Computed values

DFT (PBE) run on trigonal ordered Hf0.5Zr0.5 (No. 164) (remark: doubtful: it includes the strain energy of another functional's geometry) finished: energy of mixing from Zr and Hf in the P6/mmm structure = -1.680 meV/atom